Simulation summary

LAK run on O_i defect in a TiN(001)/a-Al2O3/TiN(001) capacitor stack with an added O areal density of 5.2 nm⁻², located in the electrode at a distance of 3.2 Å from interface #1, areal concentration 8.6×10¹³ cm⁻² (remark: one site in one model; not checked against measurements) finished: E_f at the electrode's EF (O2 molecule reference) = 1.71 eV
rev-vdW-DF2 run on AlCl/W(110), surface cell area 1.14 nm² (remark: not checked against measurements; lies above a mixture of thinner and denser layers in rev-vdW-DF2) finished: ΔE_ads per adsorbate (mean, 3.5 nm^-2, negative = exothermic) = -2.99 eV, ΔE_ads per adsorbate (mean, 5.3 nm^-2, negative = exothermic) = -3.03 eV, ΔE_ads per adsorbate (mean, 11.4 nm^-2, negative = exothermic) = -2.74 eV
r²SCAN+rVV10 run on slab of Si(111) in which every first-layer atom is bonded to one OH, etch step (*Si)3Si(OH) + HCl(g) → (*Si)3SiCl + H2O(g) (HCl replacing OH), 1.15 nm² surface cell finished: new Si-Cl bond length in the product = 2.11 Å
DFT-r2SCAN run on Sn at the Cu/α-Al2O3 coincidence phase boundary, (111) plane of Cu against the Al-terminated (0001) plane of α-Al2O3, substitutional on Cu (1.4 Å from the interface plane, one solute per 0.72 nm²), 13:4 commensurate cells, misorientation 13.9°, Al2O3 strains -4.2% and -4.2% (remark: not checked against measurements; an idealized interface, with no sites tried inside the Al2O3; the cell's two interfaces act on each other across the thin layer) finished: E_seg vs. substitutional solute in bulk Cu (E_seg < 0: segregation favored) = -0.55 eV